Calculated properties

formula; space group; case; method; longest Co bond length in the first coordination shell [Å]; relative change in the (100) interplanar spacing [%]
Al5Co2; #12; +0.8% biaxial strain in the (100) plane; DFT-LDA; 2.691; -0.682
WMn3Co4P4; Pm; +1.5% biaxial strain in the (100) plane; DFT (PBE); 2.752; -1.339